Calculated properties

K2Bi(IO3)5 (Aem2) by DFT (r2SCAN) → E<sub>f</sub> -0.74 eV atom⁻¹
Ac<sub>2</sub>O<sub>7</sub>Pa<sub>2</sub> (#227) by DFT (r2SCAN) → E<sub>f</sub> -3.79 eV atom⁻¹
ScRuIn2 (Cmcm) by DFT (r2SCAN) → E<sub>f</sub> -0.38 eV atom⁻¹
LaPt<sub>2</sub>Y<sub>2</sub> (#127) by DFT (r2SCAN) → E<sub>f</sub> -1.03 eV atom⁻¹
B<sub>2</sub>Cs<sub>2</sub>O<sub>6</sub>U (#166) by r²SCAN+U → E<sub>f</sub> -2.81 eV atom⁻¹
MnNiTe<sub>3</sub> (#148) by DFT (r2SCAN) → E<sub>f</sub> -0.25 eV atom⁻¹
AgGa<sub>3</sub>Mg<sub>2</sub> (#69) by DFT (r2SCAN) → E<sub>f</sub> -0.12 eV atom⁻¹
elpasolite Cs<sub>2</sub>F<sub>6</sub>KY by DFT (r2SCAN) → E<sub>f</sub> -3.60 eV atom⁻¹
FeSb<sub>2</sub>Sc<sub>3</sub>Zr<sub>3</sub> (#189) by DFT (r2SCAN) → E<sub>f</sub> -0.54 eV atom⁻¹
C<sub>2</sub>H<sub>18</sub>N<sub>8</sub>O<sub>8</sub>P<sub>2</sub> (#2) by r²SCAN+rVV10 → E<sub>f</sub> -0.83 eV atom⁻¹
MnNbSe<sub>4</sub> (#12) by r²SCAN+rVV10 → E<sub>f</sub> -0.79 eV atom⁻¹
Cu<sub>2</sub>PdTi<sub>2</sub>Zn<sub>2</sub> (#166) by DFT (r2SCAN) → E<sub>f</sub> -0.25 eV atom⁻¹
GeHf<sub>2</sub>Ni<sub>9</sub> (#123) by DFT (r2SCAN) → E<sub>f</sub> -0.40 eV atom⁻¹
Gd<sub>2</sub>PdPt<sub>3</sub>Sn<sub>2</sub> (#156) by DFT (r2SCAN) → E<sub>f</sub> -1.00 eV atom⁻¹
C<sub>2</sub>O<sub>6</sub>Y (#122) by DFT (r2SCAN) → E<sub>f</sub> -1.99 eV atom⁻¹
IrRh<sub>4</sub>Sb<sub>3</sub>Sr<sub>2</sub> (#115) by DFT (r2SCAN) → E<sub>f</sub> -0.63 eV atom⁻¹
AgAu<sub>4</sub>Sr<sub>2</sub>Zn<sub>3</sub> (#115) by DFT (r2SCAN) → E<sub>f</sub> -0.51 eV atom⁻¹
Ge<sub>3</sub>LaSc (#194) by DFT (r2SCAN) → E<sub>f</sub> -0.79 eV atom⁻¹
La3Co2Ga2 (Immm) by DFT (r2SCAN) → E<sub>f</sub> -0.33 eV atom⁻¹
In<sub>8</sub>La<sub>2</sub>Zn (#123) by DFT (r2SCAN) → E<sub>f</sub> -0.42 eV atom⁻¹
β-BaP<sub>2</sub>Zn<sub>2</sub> by DFT (r2SCAN) → E<sub>f</sub> -0.82 eV atom⁻¹
Cl<sub>5</sub>Cs<sub>12</sub>O<sub>3</sub> (#189) by r²SCAN+rVV10 → E<sub>f</sub> -1.69 eV atom⁻¹
C18H14FNO4 (P21) by r²SCAN+rVV10 → E<sub>f</sub> -0.25 eV atom⁻¹
Ba<sub>3</sub>BiSn<sub>8</sub> (#156) by DFT (r2SCAN) → E<sub>f</sub> -0.39 eV atom⁻¹